At the HSE06 ΔSCF on r2SCAN geometries level, gallium zinc oxide (amorphous, 2 Ga per 1 Zn) (undefected host, quenched structure no. 7) (remark: such values missed their lab check; a learned potential made the glass) shows a change in the mean binding-energy difference O 1s less Ga 2p (relative to crystalline β-Ga2O3) of -0.07 eV and a change in the mean binding-energy difference O 1s less Zn 2p (relative to crystalline ZnO) of 0.12 eV.